DFT results

[r2SCAN shifted to the HSE06 gap] YAgF4 (I41md): threshold energy for direct absorption of 1 per micrometer = 5.02 eV, computed absorption threshold measured from the band-gap energy = 0.76 eV, threshold energy for direct absorption of 10 per micrometer = 7.46 eV, optical absorption coefficient for vertical transitions at a wavelength of 589 nm = 0.00 per μm, ideal solar cell efficiency for a 0.5 μm thick absorber with direct absorption only = 0.0 %